Simulation summary

| Crystal | System | Method | Remark | IIR per cell (E ⊥ surface) [km/mol] |
|---|---|---|---|---|
| α-cristobalite SiO2(101) surface with 4.9 single silanol groups per nm² | band of the skeletal bend at C bonded to three C and Ru (mixed with the symmetric Ru-C stretch of C bonded to three C and Ru; C-C stretch of CH3 bonded to C; the 2nd highest in wavenumber of 4 such; one mode per cell) at the reacting site after the step O-H* + Ru(EtCp)(dmpd) → O-Ru(dmpd)* + EtCpH (dmpd = 2,4-dimethylpentadienyl), 1.6 nm² cell | DFT (PBEsol) | not checked against measurements; the product may have lower forms | 1.1 |